B2H6 over W(110) half covered by a (2×1) O adlayer in threefold hollows (non-dissociative adsorption, θ = 0.88 nm⁻²) was studied in r2SCAN+rVV10 (remark: not checked against measurements; at best metastable, as a reacted form is lower in r2SCAN+rVV10), where its adsorbate binding energy Eb (more negative = stronger binding) equals -0.40 eV.
Within r2SCAN ΔSCF on r2SCAN+rVV10 geometries, a Ga atom (bonded to 3 C, and to O of the surface) of intact adsorbed GaEt3 on α-cristobalite SiO2(101) with 4.9 single silanols per nm² (coverage 0.61 per nm²) (remark: its lab check passed, but had no case like this; its calibration, in a metal, may not carry over) is found to have a Ga 2p3/2 core ionization energy (relative to the vacuum level of the surface with no adsorbate, calibrated using one experimental peak) of 1121.63 eV.
a vacuum-separated Hf0.5Zr0.5O2 (100) slab containing 6 cation layers and constructed from the monoclinic structure (space group P21/c) (cations ordered in alternating Hf and Zr planes, 2 H2O per surface, in-plane cell area 27 Å²) was studied in one-shot HSE06 on r2SCAN+rVV10 orbitals and geometries (remark: not checked against measurements; sensitive to the arrangement of H; the k-mesh can miss a band edge), where its two-surface average ionization energy (IE) equals 7.52 eV, its mean electron affinity of the two faces equals 1.93 eV and its calculated energy band gap (counting any surface states) equals 5.59 eV.
Within ωB97M-V/SMD//B3LYP-D4, the third transition state in the aqueous cleavage of the Ge-O bond of GeCl(OH)2-OGeH3 (a cluster model of GeO2) by HF (3 further explicit waters, etchant at 1 mol/L, associative path; at this point: Ge-O breaks) is found to have a Wiberg bond index (WBI) for the Ge-O bond to the departing group of 0.13, a net atomic charge of the germanium centre from intrinsic atomic orbitals of 1.64 e and a charge of the departing O atom in the intrinsic atomic orbital basis of -0.82 e.
Within HSE06-D3(BJ)//r2SCAN+rVV10, the reaction [C2H3O2]* + Hf(OtBu)4 → OtBu* + [C2H3O2]Hf(OtBu)3* (Hf(OtBu)4 = tetrakis(tert-butoxo)hafnium) at a full inhibitor layer of acetic acid (bound by AcOH + OH* → C2H3O2* + H2O; 6.7 per nm²), less one molecule per cell, on amorphous HfO2 with 6.7 OH per nm² (1.19 nm² cell) (remark: not checked against measurements; from a constrained structure, not a true saddle; one patch of a glass that a learned potential made; other bonds change too) is found to have a transition-state energy referenced to the reactants at infinite separation of 0.87 eV.
Within LDA, wurtzite AlN with Sc on 25% of the cation sites ((0001) film at +1% biaxial strain, one quasi-random Al36Sc12N48 cell) (remark: not checked against measurements) is found to have an ε⊥(0) relative to c at fixed strain of 9.52 and a clamped static relative permittivity along the c axis of 13.38.
Within PBE0-D3(BJ)//ωB97X-D3(BJ), O⁻ production by DEA to gas-phase MoOF2 with MoF2 as the neutral fragment (remark: not checked against measurements) is found to have a thermochemical threshold at 0 K of 5.19 eV.
Within DD-PBE0 on HSE06 geometries, Ge on Al's site next to a vacancy of Al in alpha-Al2O3 (R-3c) (charge -1, spin 1/2, about C1 symmetry, nucleus: Al with 6 O at 1.91 to 1.93 Å, part of the defect, 3.75 Å from the atom with the most spin) is found to have a quadrupole coupling constant CQ(²⁷Al) of 3.73 MHz and a net unpaired spin inside the atomic Voronoi polyhedron of 0.000 electrons.
Within PBEsol on r2SCAN geometries, the V(Ti)^{×} defect in TiSi2 (Fddd) (remark: not checked against measurements) is found to have a defect formation energy with the Ti chemical potential set to bulk Ti of 4.15 eV.
Within rev-vdW-DF2, the band of the umbrella of SiH3 bonded to Ge (one mode per cell) at the reacting site after the step SiH3CH3(g) → SiH3* + CH3* (at neighbouring atoms of two dimers in one row (bare Ge and bare Ge)) on otherwise H-passivated Si(001)-(2×1) surface (in-plane cell area of 2.4 nm²) (remark: not checked against measurements; the product may have lower forms) is found to have an infrared intensity I⊥ (per cell, field perpendicular to the surface plane) of 120 km/mol.
Ru on B's site in BN (F-43m) (charge +1, no free-carrier scattering, 1e20 defects/cm³) was studied in HSE06 (partly with r2SCAN force constants) + T-matrix and Boltzmann transport (remark: the same calculation in r2SCAN missed its lab check on dopants that give free carriers; the defect's scattering is probably a little low; from a small supercell, whose images affect the defect strongly), where its average rate of phonon scattering by defects at 3 THz equals 3.1 ns⁻¹, its average rate of phonon scattering by defects at 4 THz equals 31 ns⁻¹, its average rate of phonon scattering by defects at 6 THz equals 250 ns⁻¹, its average rate of phonon scattering by defects at 8 THz equals 55 ns⁻¹, its average rate of phonon scattering by defects at 12 THz equals 54 ns⁻¹ and its average rate of phonon scattering by defects at 16 THz equals 93 ns⁻¹.
Within HSE06, the B(Ge) defect in rhombohedral GeTe (remark: spin-orbit coupling matters here, and is left out; a charge may not be stable; this method missed its lab check) is found to have an acceptor ionization energy (0/−) of 0.69 eV and a (0/−) charge transition level below the CBM of 0.03 eV.
Within r2SCAN on r2SCAN+rVV10 geometries, a surface Ti atom (bonded to 5 N, and to N of the adsorbate; level with the adsorbate-free surface's top heavy atom; one of 2 alike) beside the adsorbed product of the step SiMe2(NMe2)2 → SiMe2(NMe2)* + NMe2* on bare, unpassivated (100) TiN (surface coverage 0.86 nm⁻²) (remark: the product may have lower forms) is found to have a Bader atomic charge q(Ti) in the electronic ground state of 1.89 e, a final-state Bader charge of Ti, including the core-hole charge of 1.51 e and a range (max − min) of Ti 2p3/2 shifts over like atoms in the initial-state approximation of 0.11 eV.
the aqueous cleavage of the Si-Si bond of SiH2(OH)-SiH2BH3⁻ (a cluster model of boron-doped silicon) by HF (3 additional explicit water molecules, 1 M etchant, associative mechanism) was studied in ωB97M-V/SMD//B3LYP-D4 (remark: this method missed its lab check), where its contribution of the gas-phase electronic energy to Δ‡G at T = 25 °C equals 80.7 kJ mol⁻¹, its ΔΔG‡_solv (continuum model, 25 °C) equals 1.9 kJ mol⁻¹, its ZPE correction to the activation free energy at 25 °C equals 3.0 kJ mol⁻¹, its finite-temperature enthalpy correction to the Gibbs free energy barrier (without ZPVE) at 25 °C equals -2.6 kJ mol⁻¹ and its −TΔS‡ at 25 °C equals 53.8 kJ mol⁻¹.
Within r2SCAN+rVV10, HBr on clean AlN(10-10) (non-dissociative adsorption, θ = 1.08 nm⁻²) (remark: at best metastable, as a reacted form is lower in r2SCAN+rVV10) is found to have a shortest Br_ads–Al_surf bond distance of 2.62 Å and a largest change in bromine-hydrogen bond length on adsorption of 0.023 Å.
The 108 O atoms in non-crystalline In-Ga oxide of metal composition In:Ga = 1:2 (quenched, defect-free, sample ID 1) was studied in HSE06 on r2SCAN geometries (remark: such values missed their lab check; a learned potential made the glass), where its all-site mean magnitude of C_Q (e²qQ/h) for ¹⁷O equals 4.49 MHz, its mean absolute ¹⁷O quadrupolar coupling constant C_Q over the 76 sites coordinated by 3 metal atoms equals 5.27 MHz and its mean absolute ¹⁷O quadrupolar coupling constant C_Q over the 32 sites coordinated by 4 metal atoms equals 2.63 MHz.